Ba₂PaVO₆ (barium protactinium vanadium oxide) [Fm3̄m, No. 225] | r²SCAN | electron DOS effective mass: 3.3 m_0 | effective density of states for electrons at room temperature: 1.5e+20 cm^-3 | energy distance to the next-lowest conduction band with the same spin orientation: 0.85 eV | mh: 43 m_0 | m*_DOS,h: 32 m_0 | NV (300 K): 4.6e+21 cm^-3
Li₃VSe₄ (lithium vanadium selenide) [P4̄3m, No. 215] | r2SCAN+rVV10 | electron DOS effective mass: 3.5 m_0 | effective density of states for electrons at room temperature: 1.7e+20 cm^-3 | energy separation to the next conduction band: 0.00 eV | mh: 1.6 m_0 | m*_DOS,h: 3.7 m_0 | NV (300 K): 1.8e+20 cm^-3
Rb₂LiCu₃F₁₂ (rubidium lithium copper fluoride) [R3̄m, No. 166] | r²SCAN | electron DOS effective mass: 13 m_0 | effective density of states for electrons at room temperature: 1.2e+21 cm^-3 | energy distance to the next-lowest conduction band with the same spin orientation: 0.06 eV | mh: 17 m_0 | m*_DOS,h: 11 m_0 | NV (300 K): 8.7e+20 cm^-3
Ti₂FeNiSb₂ (titanium iron nickel antimonide) [R3m, No. 160] | r²SCAN | electron DOS effective mass: 7.0 m_0 | effective density of states for electrons at room temperature: 4.6e+20 cm^-3 | energy separation to the next conduction band: 0.10 eV | mh: 1.4 m_0 | m*_DOS,h: 2.8 m_0 | NV (300 K): 1.2e+20 cm^-3
Cs₃CePm₃S₈ (cesium cerium promethium sulfide) [R3̄m, No. 166] | r2SCAN+rVV10 | electron DOS effective mass: 28 m_0 | effective density of states for electrons at room temperature: 3.7e+21 cm^-3 | energy separation to the next conduction band: 0.16 eV | mh: 1.2 m_0 | m*_DOS,h: 2.8 m_0 | NV (300 K): 1.2e+20 cm^-3
C₁₂H₂₀MgN₂ [P1̄, No. 2] | r2SCAN+rVV10 | electron DOS effective mass: 6.3 m_0 | effective density of states for electrons at room temperature: 4e+20 cm^-3 | energy separation to the next conduction band: 0.07 eV | mh: 13 m_0 | m*_DOS,h: 8.8 m_0 | NV (300 K): 6.6e+20 cm^-3
RbLaGe(CN₂)₄ [I4̄, No. 82] | r²SCAN | electron DOS effective mass: 1.2 m_0 | effective density of states for electrons at room temperature: 3.3e+19 cm^-3 | energy separation to the next conduction band: 0.46 eV | mh: 1.6 m_0 | m*_DOS,h: 1.6 m_0 | NV (300 K): 4.9e+19 cm^-3
C₁₃H₂₀Br₂O₅ [P1, No. 1] | r2SCAN+rVV10 | electron DOS effective mass: 6.7 m_0 | effective density of states for electrons at room temperature: 4.3e+20 cm^-3 | energy separation to the next conduction band: 0.49 eV | mh: 15 m_0 | m*_DOS,h: 11 m_0 | NV (300 K): 9.3e+20 cm^-3
Rb3Ho(BO3)2 [P-3m1] | r²SCAN | electron DOS effective mass: 0.56 m_0 | effective density of states for electrons at room temperature: 1.1e+19 cm^-3 | energy separation to the next conduction band: 2.10 eV | mh: 2.2 m_0 | m*_DOS,h: 3.9 m_0 | NV (300 K): 1.9e+20 cm^-3
CuC₁₀N₂H₆I₄Br₂ [P1̄, No. 2] | r2SCAN+rVV10 | electron DOS effective mass: 5.5 m_0 | effective density of states for electrons at room temperature: 3.2e+20 cm^-3 | energy distance to the next-lowest conduction band with the same spin orientation: 1.64 eV | energy separation to the opposite-spin conduction band minimum: 1.69 eV | mh: 7.4 m_0 | m*_DOS,h: 6.0 m_0
C8H10CuN4O6 [P-1] | r2SCAN+rVV10 | electron DOS effective mass: 21 m_0 | effective density of states for electrons at room temperature: 2.3e+21 cm^-3 | energy distance to the next-lowest conduction band with the same spin orientation: 0.00 eV | energy separation to the opposite-spin conduction band minimum: 1.19 eV | mh: 13 m_0 | m*_DOS,h: 7.3 m_0
Sr3Co2WO9 [C2/m] | r2SCAN+U | electron DOS effective mass: 1.5 m_0 | effective density of states for electrons at room temperature: 4.6e+19 cm^-3 | energy distance to the next-lowest conduction band with the same spin orientation: 0.14 eV | energy separation to the opposite-spin conduction band minimum: 0.42 eV | mh: 1.2 m_0 | m*_DOS,h: 2.5 m_0